First-principles data

| Crystal | Space group | Theory | Result |
|---|---|---|---|
| Sr6ZnIn5 | Cmmm | r2SCAN meta-GGA | formation energy per atom -0.5 eV per atom |
| CaCoPN | P4/nmm | r2SCAN meta-GGA | D(EF) 0.24 per eV per atom |
| Ca3Au2Al3 | Pnma | r2SCAN meta-GGA | D(EF) 0.58 per eV per atom |
| TiCr2Mn3 | P4/mmm | r2SCAN meta-GGA | EFG tensor eigenvalue Vzz for Ti 2.02 ×10²¹ V/m²; η of the EFG at Ti 0.00; magnitude of e²qQ/h at the Ti site 12.1 MHz; highest-frequency Ti NQR line 2.58 MHz; EFG tensor eigenvalue Vzz for Cr -0.90 ×10²¹ V/m²; η of the EFG at Cr 0.00 |